RPBE//rev-vdW-DF2 predicts that the reaction Ru(dmpd)* → Ru(CH3C(CH)CHC(CH2)CH3)* + H* on Ru(10-15) (dmpd: 2,4-dimethylpentadienyl) (remark: this method puts whole depositions too far uphill) has a reaction energy relative to isolated adsorbed species, without coadsorbate interactions of -0.39 eV.
optB88-vdW//r2SCAN+rVV10 gives the reaction Mo(NtBu)2(NMe2)2 → Mo(NtBu)2(NMe2)* + NMe2* (Mo(NtBu)2(NMe2)2 = bis(tert-butylimido)bis(dimethylamido)molybdenum) at a full inhibitor layer of acetylacetone (enol) (bound by Hacac → C5H7O2* + ½ H2; 3.3 per nm²), less one molecule per cell, on pristine Mo(110) (1.54 nm² cell) (remark: not checked against measurements; a product has no bond to the surface, and might desorb) a reaction energy before product desorption, relative to the separated reactants of -0.55 eV.
HSE06-D3(BJ)//r2SCAN+rVV10 predicts that the reaction MoF6 → MoF5* + F* at a full inhibitor layer of trimethoxy(propyl)silane (bound by Si(nPr)(OMe)3 + H* → SiC5H13O2* + CH4O; 2.8 per nm²) on amorphous SiO2 with 4.1 OH per nm² (1.45 nm² cell) (remark: not checked against measurements; includes a rearrangement of the surface; one patch of a glass that a learned potential made; the slab has a lower form) has a reaction energy before product desorption, relative to the separated reactants of 0.01 eV.
rev-vdW-DF2 predicts that the reaction Ir(C2H4)2(acac)* → Ir(C2H4)2* + acac* on Ir(111) (acac: acetylacetonate) (remark: this method puts whole depositions too far uphill) has a reaction energy relative to isolated adsorbed species, without coadsorbate interactions of -0.51 eV.